HSE06 on r2SCAN+rVV10 geometries run on antipolar orthorhombic (Pbca) HfO2 with N on 3.12% of the anion sites and compensating vacancies on 1.56% of the O sites, stress-free, Hf32O61N2 cell (remark: not checked against measurements) finished: total energy difference with respect to the polar Pca2_1 polymorph = -10.7 meV per formula unit
PBEsol ΔSCF on r2SCAN+rVV10 geometries run on HfO2 (amorphous, 6.7 surface OH per nm²), surface Hf atom (bonded to 6 O, and to Cl of the adsorbate; 3.3 Å below the adsorbate-free surface's top heavy atom) beside intact adsorbed BCl3, coverage 0.84 per nm² (remark: its lab check passed, but had no case like this; one small patch, and a learned potential made the glass; its calibration, in a metal, may not carry over; a bond of the surface opens; less sure for a transition metal in a compound) finished: Hf 4f7/2 core ionization energy (relative to the vacuum level of the surface with no adsorbate, calibrated using one experimental peak) = 20.53 eV
r2SCAN+rVV10 run on freestanding ZrO2 membrane with (111) faces and 8 cation layers, derived from the polar oIII polymorph (Pca2_1), polar axis c, with 1 × (F⁻ added on the positive face and O replaced by F on the negative face) per 46 Å² cell (remark: not checked against measurements) finished: surface formation energy (mean of both faces, relative to the crystal and free HF and H2O at 0 K) = 1.00 J m-2, formation energy relative to bulk monoclinic P21/c and gas-phase HF and H2O at 0 K = 212.5 meV per cation, E_rel of the parent crystal (reference: bulk monoclinic P21/c) = 34.8 meV per cation, total-energy change from the pristine slab per charge pair introduced at the surfaces, with HF as reactant and H2O as product (negative = exothermic) = -3.914 eV, vacuum level (VL) offset of the +P face with respect to the −P face = 0.29 eV, ionisation energy minus that of the adsorbate-free film (taken from the bulk valence band edge, mean of both sides) = -0.15 eV
ωB97X-D3(BJ) run on gaseous Si(NMe2)(OMe)2⁺, singlet, cation of: (dimethylamido)dimethoxosilicon finished: q_Hirshfeld(Si) = 0.76 e, Hirshfeld charge of the dimethylamido group = 0.18 e, Hirshfeld partial charge of each methoxide ligand = 0.03 e
ωB97X-D3(BJ) run on gaseous Ta(NH2)5, name: pentaamidotantalum finished: E_ZPE = 3.446 eV
rev-vdW-DF2//r2SCAN+rVV10 run on a-Al2O3 with an OH site density of 7.2 sites/nm², reaction O-H* + MoO2Cl2 → O-MoO2Cl* + HCl at a full inhibitor layer of CF3COOH (bound by CF3COOH + OH* → C2O2F3* + H2O; 3.6 per nm²), 1.11 nm² cell (remark: not checked against measurements; an unconfirmed saddle; one patch of a glass that a learned potential made; the slab has a lower form) finished: TS energy relative to separated reactants = 0.97 eV, Ea from the adsorbed state = 1.46 eV
ωB97X-D3(BJ) run on gaseous SiCl4(PMe3)⁻, doublet, anion of: tetrachloro(trimethylphosphine)silicon finished: minimum center–ligand bond length r(Si–Cl) = 2.144 Å, longest Si(center)–Cl(ligand) distance = 2.321 Å, internuclear separation R(Si–P) = 2.480 Å, Cl-Si-Cl bond angle (min.) = 95 deg, maximum Cl-Si-Cl angle = 164 deg, narrowest Cl–Si–P angle = 83 deg
optB86b-vdW run on an antiparallel bilayer of HfS2 on ZrS2 in AbC CbA stacking, sites lettered from the bottom, anions in capitals, strained to a common lattice (remark: not checked against measurements; sensitive to the choice of valence shells) finished: energy measured from that of the AbC AcB stacking sequence = 61.40 meV per unit cell, interlayer distance between facing atomic planes = 3.472 Å